Computed values

We ran B3PW91 on the neutral O interstitial ($\mathrm{O_{i}}$) in Al$_{3}$N$_{8}$Sc$_{5}$ [P$\bar{4}$] (32-atom host supercell) and found that its calculated widest gap near the Fermi level is 4.046 eV and its calculated gap between filled and empty levels is 4.046 eV.
When a Te atom occupying a vanadium lattice site ($\mathrm{Te_{V}}$) in CaO$_{6}$V$_{2}$ [C2/m] (16.7% Te doping) is calculated with RS-DDH, the calculated widest gap near the Fermi level is 2.701 eV, the calculated gap between filled and empty levels is 1.894 eV, the net spin moment of the cell is 1 μB and the largest spin moment on one atom is 0.211 μB.
When a Pb atom occupying a Cr lattice site (PbCr) in beta-AsCrO$_{4}$ (substitution level 1/8) is calculated with HSE06 (remark: doubtful), the calculated widest gap near the Fermi level is 1.267 eV.
When neutral Mg on the In site (MgIn) in Cl$_{3}$InMg [Pm$\bar{3}$m] (40-atom host supercell) is calculated with M06-2X (remark: doubtful: the cell's symmetry or starting geometry may have kept it from a lower structure), the calculated widest gap near the Fermi level is 4.203 eV, the calculated gap between filled and empty levels is 4.203 eV, the net spin moment of the cell is 1 μB and the largest spin moment on one atom is 0.261 μB.